The (001) surface of Zr2CuSb3 (space group P-4m2) was studied in PET-MAD, on structures that it relaxed and DFT didn't (remark: on (001), nearest to Cu and Sb), where its E_ads(dissociated H2, adjacent fragments, MLIP//MLIP) equals -0.10 eV.
OsTe15O48 (space group R-3) was studied in r2SCAN meta-GGA, where its ΔEf equals -0.9 eV/atom.